formula & symmetry & system & method & remark & result \\
\hline
Ga₇P₂As₃Sb₂ & No. 1 & neutral arsenic monovacancy (V_As) (site 3 of 3), 28-atom simulation cell & r²SCAN & - & mean outward shift of the defect site's first shell of neighbours -0.204 Å; largest shift of a host atom 0.612 Å \\
HfZrTi₂N₄ & No. 123 & neutral hafnium monovacancy (V_Hf), 32-atom simulation cell & r²SCAN & - & mean outward shift of the defect site's first shell of neighbours 0.037 Å; largest shift of a host atom 0.164 Å \\
Ru2CoCu & P-6m2 & neutral Ru-on-Cu antisite, 36-atom cell & PBEsol & - & mean outward shift of the defect site's first shell of neighbours 0.006 Å; largest shift of a host atom 0.040 Å \\
NbMoN₂ & No. 51 & neutral molybdenum monovacancy (V_Mo), 32-atom simulation cell & r²SCAN & - & mean outward shift of the defect site's first shell of neighbours 0.049 Å; largest shift of a host atom 0.080 Å \\
Zr8Ge2C3N3 & P-3m1 & neutral Zr vacancy (next to 6 N), 48-atom cell & r²SCAN & - & mean outward shift of the defect site's first shell of neighbours 0.114 Å; largest shift of a host atom 0.117 Å \\
Sc₅RuPd₄ & No. 123 & neutral palladium monovacancy (V_Pd) (site 2 of 2), 40-atom simulation cell & r²SCAN & - & mean outward shift of the defect site's first shell of neighbours -0.017 Å; largest shift of a host atom 0.124 Å \\
La₂Pt₈P & No. 8 & neutral lanthanum monovacancy (V_La), 33-atom simulation cell & r²SCAN & - & mean outward shift of the defect site's first shell of neighbours -0.016 Å; largest shift of a host atom 0.118 Å \\
Co₅Si₃ & No. 193 & neutral cobalt monovacancy (V_Co) (15-fold site), 32-atom simulation cell & PBEsol & - & mean outward shift of the defect site's first shell of neighbours -0.003 Å; largest shift of a host atom 0.235 Å \\
Zr₄CuC₂N & No. 166 & neutral nitrogen-on-carbon antisite defect (N_C), 32-atom simulation cell & r²SCAN & - & mean outward shift of the defect site's first shell of neighbours -0.007 Å \\
Y₃Pt₂Ni & No. 11 & neutral platinum-on-nickel antisite defect (Pt_Ni), 24-atom simulation cell & r²SCAN & - & mean outward shift of the defect site's first shell of neighbours 0.028 Å; largest shift of a host atom 0.082 Å \\
HfPt₆Cu & No. 123 & neutral copper monovacancy (V_Cu), 32-atom simulation cell & r²SCAN & - & mean outward shift of the defect site's first shell of neighbours -0.014 Å; largest shift of a host atom 0.035 Å \\
NbCo₄Ag & No. 216 & neutral niobium-on-silver antisite defect (Nb_Ag), 24-atom simulation cell & r²SCAN & - & mean outward shift of the defect site's first shell of neighbours 0.010 Å; largest shift of a host atom 0.028 Å \\
GaAl₄P₂As₃ & No. 160 & neutral arsenic-on-gallium antisite defect (As_Ga), 70-atom simulation cell & r²SCAN & - & mean outward shift of the defect site's first shell of neighbours 0.143 Å; largest shift of a host atom 0.202 Å \\
TaNb4W5 & P4/mmm & neutral W vacancy (site 2 of 3), 40-atom cell & r²SCAN & - & mean outward shift of the defect site's first shell of neighbours -0.032 Å; largest shift of a host atom 0.035 Å \\
CaMg₂Au₂ & No. 123 & neutral calcium-on-gold antisite defect (Ca_Au), 30-atom simulation cell & r²SCAN & - & mean outward shift of the defect site's first shell of neighbours 0.226 Å; largest shift of a host atom 0.290 Å \\
Ga7AlSb8 & Pmm2 & neutral Ga vacancy (site 3 of 5), 32-atom cell & r²SCAN & - & mean outward shift of the defect site's first shell of neighbours -0.233 Å; largest shift of a host atom 0.249 Å \\
In₂Ga₂P₃As & No. 156 & neutral arsenic-on-phosphorus antisite defect (As_P) (site 4 of 6), 48-atom simulation cell & r²SCAN & - & mean outward shift of the defect site's first shell of neighbours 0.062 Å; largest shift of a host atom 0.063 Å \\
In₇GaP₈ & No. 42 & neutral phosphorus monovacancy (V_P) (site 4 of 4), 32-atom simulation cell & r²SCAN & - & mean outward shift of the defect site's first shell of neighbours -0.271 Å; largest shift of a host atom 0.359 Å \\
Sc₂GeN & No. 166 & neutral germanium monovacancy (V_Ge), 28-atom simulation cell & r²SCAN & - & mean outward shift of the defect site's first shell of neighbours -0.058 Å; largest shift of a host atom 0.159 Å \\
Sn₄PtSe₁₀ & No. 164 & neutral platinum-on-tin antisite defect (Pt_Sn) (site 1 of 2), 45-atom simulation cell & r²SCAN+rVV10 & - & mean outward shift of the defect site's first shell of neighbours -0.187 Å; largest shift of a host atom 0.195 Å \\
Ca2MnWN4 & Pmn21 & neutral Mn-on-Ca antisite, 32-atom cell & HSE06 & - & mean outward shift of the defect site's first shell of neighbours -0.166 Å; largest shift of a host atom 0.219 Å \\
TaMoS₃Se & No. 164 & neutral molybdenum monovacancy (V_Mo), 36-atom simulation cell & r²SCAN+rVV10 & - & mean outward shift of the defect site's first shell of neighbours 0.062 Å; largest shift of a host atom 0.332 Å \\
Hf3SnN2 & P63/mmc & neutral Hf vacancy (3-fold site), 36-atom cell & r²SCAN & - & mean outward shift of the defect site's first shell of neighbours 0.042 Å; largest shift of a host atom 0.111 Å \\
HfTaAl₄ & No. 216 & neutral tantalum monovacancy (V_Ta), 24-atom simulation cell & r²SCAN & - & mean outward shift of the defect site's first shell of neighbours 0.026 Å; largest shift of a host atom 0.047 Å \\
Pb3SSe2 & P21/m & neutral Se vacancy (site 1 of 2), 24-atom cell & r²SCAN & - & mean outward shift of the defect site's first shell of neighbours -0.106 Å; largest shift of a host atom 0.307 Å \\
ScPd14Ag & P4/mmm & neutral Pd vacancy (site 4 of 5), 32-atom cell & r²SCAN & - & mean outward shift of the defect site's first shell of neighbours -0.050 Å; largest shift of a host atom 0.137 Å \\
Mn₂PAs & No. 31 & neutral arsenic monovacancy (V_As), 32-atom simulation cell & PBEsol & - & mean outward shift of the defect site's first shell of neighbours -0.022 Å; largest shift of a host atom 0.077 Å \\
HgZn₇S₈ & No. 8 & neutral zinc monovacancy (V_Zn) (site 4 of 7), 32-atom simulation cell & r²SCAN & - & mean outward shift of the defect site's first shell of neighbours -0.014 Å; largest shift of a host atom 0.088 Å \\
Ag₇Cu₃ & No. 166 & neutral copper monovacancy (V_Cu) (6-fold site), 40-atom simulation cell & r²SCAN & - & mean outward shift of the defect site's first shell of neighbours -0.176 Å; largest shift of a host atom 0.179 Å \\
Ga₄As₃Sb & No. 121 & neutral gallium monovacancy (V_Ga), 40-atom simulation cell & r²SCAN & - & mean outward shift of the defect site's first shell of neighbours -0.254 Å; largest shift of a host atom 0.511 Å \\
ZrSn4Se10 & P-3m1 & neutral Sn vacancy (site 2 of 2), 45-atom cell & r²SCAN+D3(BJ) & doubtful: the cell's symmetry or starting geometry may have kept it from a lower structure & mean outward shift of the defect site's first shell of neighbours -0.029 Å; largest shift of a host atom 0.846 Å \\
Mg2Au & Pnma & neutral Mg vacancy (site 2 of 2), 24-atom cell & r²SCAN & - & mean outward shift of the defect site's first shell of neighbours -0.072 Å; largest shift of a host atom 0.510 Å \\